Q: What does HSE06+D4 give for Cu₂ThN₂ (space group P3̄, no. 147) (at 6 GPa)?
A: The calculated minimum direct band gap is 1.983 eV.

Task: estimate the HSE06@PBE result for In₅Al₃N₈ (space group C2/m, no. 12) ((010)-plane biaxial strain: +1%).
Answer: calculated minimum direct band gap 2.135 eV

Q: What does PBEsol give for NaBiTiSnO₆ (space group R3, no. 146) (-3% [112̄0] uniaxial strain, lateral dimensions fixed)?
A: The calculated minimum direct band gap is 2.536 eV.

When unstrained Rh2O3 (III, Pbca) is measured, the band gap is 1.2 eV.
Q: What does PBEsol give for alpha-Rh₂O₃ (+3% biaxial (0001) strain at constant perpendicular cell length)?
A: The calculated minimum direct band gap is 0.601 eV.